Computed values

- MgCo4In6 (space group I-42m, #121): r²SCAN number of electrons in occupied 3d states per Co atom 7.8, occupied Co 3d band center relative to the Fermi level -2.47 eV, number of electrons in occupied 5s states per In atom 1.3, occupied In 5s band center relative to the Fermi level -5.50 eV, number of electrons in occupied 5p states per In atom 2.2, occupied In 5p band center relative to the Fermi level -3.24 eV
- ScCuIn2 (space group I4/mmm, #139): r²SCAN bulk resistivity times mean free path along the axis where the product is largest 32.3 ×10⁻¹⁶ Ω m²
- Ag6AuIn (space group P-6m2): r²SCAN bulk resistivity times mean free path along the axis where the product is largest 14.7 ×10⁻¹⁶ Ω m²
- ScRhSi2 (space group Pnma, #62): r²SCAN reflectance at 450 nm 52 %, reflectance at 550 nm 52 %, reflectance at 633 nm 49 %, reflectance at 650 nm 48 %
- Mn2Ni9Zn (space group P4/mmm): r²SCAN number of electrons in occupied 3d states per Mn atom 5.7, occupied Mn 3d band center relative to the Fermi level -2.56 eV, number of electrons in occupied 3d states per Ni atom 8.8, occupied Ni 3d band center relative to the Fermi level -2.03 eV, number of electrons in occupied 3d states per Zn atom 10, occupied Zn 3d band center relative to the Fermi level -7.27 eV
- SnP (tin monophosphide) (space group I4mm, #107): r²SCAN mean Bader atomic volume of tin 20.7 Å3, mean Bader atomic volume of phosphorus 24.1 Å3
- C28H36S2 (space group P-1): HSE calculated direct band gap 3.58 eV, calculated SOC-corrected band gap 3.46 eV
- Cu3Au3Zn2 (space group Immm): r²SCAN number of electrons in occupied 3d states per Cu atom 9.8, occupied Cu 3d band center relative to the Fermi level -2.73 eV, number of electrons in occupied 5d states per Au atom 9.7, occupied Au 5d band center relative to the Fermi level -5.17 eV, number of electrons in occupied 3d states per Zn atom 10, occupied Zn 3d band center relative to the Fermi level -7.93 eV
- CdSn2O2Br2 (space group C2/m, #12): r2SCAN+rVV10 shifted to the HSE06 gap direct absorption onset at α = 1 μm⁻¹ 2.89 eV, calculated onset–gap separation (E_onset − E_gap) 0.11 eV, direct absorption onset at α = 10 μm⁻¹ 3.73 eV, direct absorption coefficient at 589 nm 0.00 per μm, theoretical maximum power conversion efficiency of a 0.5 μm thick solar cell from direct absorption 5.3 %
- C11H9CuIN3O (space group P-1, #2): r2SCAN+rVV10 E_form -0.01 eV/atom
- Fe2Co (space group P-1, #2): r²SCAN mean atomic volume 11.4 A^3/atom
- K2SrInCl5 (space group Cmc21): r2SCAN+rVV10 number of electrons in occupied 3p states per K atom 6.0, band center ε_3p − E_VBM of occupied K states -12.62 eV, number of electrons in occupied 5s states per In atom 1.9, band center ε_5s − E_VBM of occupied In states -2.06 eV, number of electrons in occupied 5p states per In atom 0.8, number of electrons in occupied 3p states per Cl atom 5.7
- Cs2TiSe2S (space group P-1, #2): r2SCAN+rVV10 energy above the ground-state hull 31 meV/atom, cohesive energy of the solid 4.04 eV/atom, ρ_calc 3.76 g/cc
- Na3LiPu3S8 (space group R-3m, #166): r²SCAN energy above the ground-state hull 68 meV/atom, cohesive energy of the solid 4.20 eV/atom, ρ_calc 4.97 g/cc, E_form (SOC) -1.671 eV/atom
- CsOsO4 (space group I41/a, #88): r²SCAN ab-plane effective electron mass 3.8 m0
- NaMnAsO4 (space group Pnma): r2SCAN+U energy offset ΔE to the next same-spin valence band 0.00 eV
- Cr2P5O16 (space group P2/c, #13): r2SCAN+U Cr magnetic moment 2.12 Bohr magnetons
- Zr2Ti4C3S3 (space group C2/c, #15): r²SCAN Ti–C nearest-neighbor distance 2.15 Å, Zr–C nearest-neighbor distance 2.25 Å, Ti–S nearest-neighbor distance 2.56 Å
- LaIrIn4Ga (space group P4/mmm, #123): r²SCAN interband contribution to ε_2 at 3 eV 11, interband contribution to ε_2 at 5 eV 9.6
- MgNi3Al2 (space group P4/mmm, #123): r²SCAN second-order elastic constant C11 185 GPa, second-order elastic constant C12 119 GPa, second-order elastic constant C13 108 GPa, second-order elastic constant C33 176 GPa, second-order elastic constant C44 107 GPa, second-order elastic constant C66 104 GPa
- MgMn2O(PO4)2 (space group Pnma, #62): r2SCAN+U energy above the ground-state hull 47 meV/atom, ρ_calc 3.53 g/cc
- Hg3H2As2O8 (space group C2/c, #15): HSE calculated direct band gap 3.65 eV, calculated SOC-corrected band gap 3.48 eV, calculated direct band gap with SOC 3.64 eV
- Mo2Rh3Ir3 (space group Amm2, #38): r²SCAN plasma energy 4.81 eV, root mean square (RMS) electron velocity on the Fermi surface 4.36 ×10⁵ m/s, ρ_0 × λ 10.1 ×10⁻¹⁶ Ω m², lowest plasma frequency ω_p 4.34 eV, ħω_p (max) 5.03 eV, resistivity scaling figure of merit ρλ for the best axis 9.54 ×10⁻¹⁶ Ω m²
- MgTa5Ru6 (space group Immm, #71): r²SCAN ρ_calc 13.7 g/cc